At the DFT-r2SCAN level, antimony diffusing interstitially in rhombohedral lanthanum aluminum oxide [R-3c] (path: the lowest for long-range travel, charge +3) (remark: an unconfirmed saddle; not checked against measurements) shows a diffusion energy barrier of 1.79 eV.
At the PBEsol on r²SCAN geometries level, yttrium diffusion via vacancies in molybdenum mononitride (MoN) [Pnma] (Mo-site substitution plus Mo vacancy, b < c < a cell convention) (remark: not checked against measurements; the perfect host can distort, which makes this less sure; a structure wasn't relaxed in its final electronic state; activation energies built on it missed their lab check) shows an activation energy for migration in the [010] direction of 3.45 eV, an in-plane (100) migration barrier, upper bound of 3.75 eV, an upper-bound activation energy for migration in three dimensions of 3.84 eV and a maximum saddle-point energy of the dopant-moving jumps, with the lowest dopant–vacancy pair as zero of 1.02 eV.
According to RPBE on r²SCAN geometries, potassium diffusion via vacancies in AlOs [Pm-3m] (substitutional on the Al site, paired with V_Al) (remark: not checked against measurements; activation energies built on it missed their lab check) has a barrier to long-range 3D migration of 3.82 eV and a maximum saddle-point energy of the dopant-moving jumps, with the lowest dopant–vacancy pair as zero of 3.82 eV.
At the DFT-r2SCAN level, Al migration by the vacancy mechanism in RhAl [Pm-3m] (self-diffusion) (remark: not checked against measurements; activation energies built on it missed their lab check) shows a barrier to long-range 3D migration of 2.19 eV.
According to optB86b-vdW on r²SCAN geometries, chromium diffusion via vacancies in tungsten monocarbide (WC) [P-6m2] (substitutional on the W site, paired with V_W) (remark: not checked against measurements; activation energies built on it missed their lab check) has a migration barrier within the (001) plane of 3.82 eV, an upper-bound activation energy for migration in three dimensions of 4.14 eV and a maximum saddle-point energy of the dopant-moving jumps, with the lowest dopant–vacancy pair as zero of 3.11 eV.
According to RPBE on r²SCAN geometries, rhodium diffusion via vacancies in Al3Ni2 [P-3m1] (substitutional on the Al site, paired with V_Al) (remark: not checked against measurements; activation energies built on it missed their lab check) has a migration barrier within the (001) plane of 1.28 eV, an upper-bound activation energy for migration in three dimensions of 1.43 eV and a maximum saddle-point energy of the dopant-moving jumps, with the lowest dopant–vacancy pair as zero of 1.28 eV.
According to DFT-r2SCAN, Ru migration by the vacancy mechanism in Pd2Si [P-62m] (on Pd's site, paired with a vacancy of Pd) (remark: not checked against measurements; activation energies built on it missed their lab check) has an activation energy for migration in the [001] direction of 1.41 eV, an upper-bound activation energy for migration in three dimensions of 1.63 eV and a maximum saddle-point energy of the dopant-moving jumps, with the lowest dopant–vacancy pair as zero of 1.41 eV.
According to PBEsol on r²SCAN geometries, gallium diffusion via vacancies in molybdenum monocarbide (MoC) [P-6m2] (substitutional on the Mo site, paired with V_Mo) (remark: not checked against measurements; activation energies built on it missed their lab check) has a migration barrier within the (001) plane of 3.39 eV, an upper-bound activation energy for migration in three dimensions of 4.09 eV and a maximum saddle-point energy of the dopant-moving jumps, with the lowest dopant–vacancy pair as zero of 1.40 eV.